crystal, space group, case, theory, result, expt.
AgIn₂AsS₂, "I4̄m2, No. 119", -, HSE06, calculated minimum direct energy gap 0.804 eV, -
SrCdOTe, P63mc, on the lattice of SrZnOTe, HISS, calculated minimum direct energy gap 2.699 eV, -
MgAg2SiS4, I-4, -, HSE06, calculated minimum direct energy gap 3.184 eV; m_h* (harmonic average over directions) 1.056 m0; G_H 18.62 GPa; isotropic Young's modulus in the Voigt–Reuss–Hill (VRH) scheme 50.56 GPa; elastic constant C11 76.97 GPa; elastic constant C12 49.78 GPa, -
wurtzite CdS, P63mc, +1% uniaxial strain along [1-100], rSCAN, calculated minimum direct energy gap 1.571 eV, "unstrained CdS (greenockite, P63mc): band gap 2.4 eV"
CsAgPo, "P4/nmm, No. 129", -, HSE06, calculated minimum direct energy gap 1.046 eV, -
BaYBS4, C2/m, on the lattice of BaBiBS4, DD-RSH-CAM+SOC, calculated minimum direct energy gap 3.372 eV, -
RbAuS₂, "Pmmm, No. 47", same cell size and shape as KAuS₂, HSE06, calculated minimum direct energy gap 1.926 eV, -
GaSc₂In₃N₆, "P3m1, No. 156", -, r2SCAN+rVV10, calculated minimum direct energy gap 1.893 eV, -
tetragonal GeO₂, -, "ε_[110] = +1%, uniaxial", HSE06, calculated minimum direct energy gap 3.713 eV, "unstrained GeO2 (rutile, P42/mnm): band gap 4.68 eV"
In₃AlAs₄, "Pm, No. 6", -, evGW0@r2SCAN, calculated minimum direct energy gap 0.945 eV, -
CsVOBrCl₃, "P1, No. 1", "(100) biaxial strain, ε = +1%", LDA, calculated minimum direct energy gap 0.820 eV, -
Mg₅S₄Se, "R3m, No. 160", -, optB88-vdW, calculated minimum direct energy gap 2.759 eV, -
MgCN₂, "R3̄m, No. 166", "under uniaxial strain of -2.4% in the [112̄0] direction, other dimensions fixed", HSE06, calculated minimum direct energy gap 5.955 eV; E(ε) − E(0) 3.391 meV per atom; uniaxial stress σ (positive in tension) -3.984 GPa, -
CsHF, "C2/m, No. 12", at 4.5 GPa, HSE06, calculated minimum direct energy gap 7.375 eV, -
TiSnPtSe6, P312, at 1.5 GPa, r2SCAN0, calculated minimum direct energy gap 1.776 eV, -
LiSO₃F, "C2/m, No. 12", "(001) biaxial strain, ε = -0.75%", DD-RSH-CAM, calculated minimum direct energy gap 12.07 eV, -
Ba₄Ge₂SeS₇, "P1, No. 1", -, HSE06, calculated minimum direct energy gap 3.262 eV, -
ZrSn₃S₇Se, "R3m, No. 160", -, LDA, calculated minimum direct energy gap 0.446 eV, -
AgCdI₃, "C2/m, No. 12", -, HSE06+D3(BJ), calculated minimum direct energy gap 2.813 eV, -
Ge₇STe₆, "R3̄m, No. 166", same cell size and shape as Sn₇STe₆, HSE06, calculated minimum direct energy gap 1.052 eV, -
SnGeSe4, C2/m, -1.5% biaxial strain in the (100) plane, r2SCAN+D3(BJ), calculated minimum direct energy gap 0.568 eV, -
NaCuHgSiS₄, "I4̄, No. 82", -, HISS, calculated minimum direct energy gap 2.581 eV; m_h* (harmonic average over directions) 1.517 m0, -
Li₂MgZnSb₂, "P4̄m2, No. 115", -, mBJ, calculated minimum direct energy gap 1.532 eV, -
wurtzite ZnS, P63mc, +6.75% shear strain between [0001] and [11-20], AM05, calculated minimum direct energy gap 2.056 eV, "unstrained ZnS (2H, P63mc): band gap 3.91 eV (2 K, gap at Gamma)"